Compound	System	Method	Remark	Thermodynamic charge-state transition energy (0/-1) measured from the valence band top of 4H-SiC [eV]	Thermodynamic charge-state transition energy (0/-2) measured from the valence band top of 4H-SiC [eV]
an O vacancy with added NH near the interface of nitrided SiO2 on the polar faces of 4H-SiC	0.9 Å into the amorphous SiO2 from interface 1, the Si face, (0001), of 4H-SiC against nitrided SiO2	DFT-HSE06	one site in one model; one charge is only metastable; the passivant doesn't stay bonded at the defect; includes a wider rearrangement of the stack; this method missed its lab check	3.73	3.14